According to RPBE on PBEsol geometries, Co solute substituting for Rh at the 60° dislocation with Burgers vector 1/2⟨110⟩ in elemental rhodium (Fm-3m) (b = 1/2⟨110⟩, ξ ∥ ⟨110⟩, (111) glide plane, defect repeated periodically every 8.0 Å along the line) (remark: the same calculation in r2SCAN missed its lab check in other metals) has a segregation energy to the dislocation, sign chosen so that positive means attraction of 0.26 eV.
At the B3LYP-D4/C-PCM with no outer waters level, [CrCl2(H2O)3](aq) (square pyramidal, quintet) shows a highest harmonic frequency of 3836 cm^-1.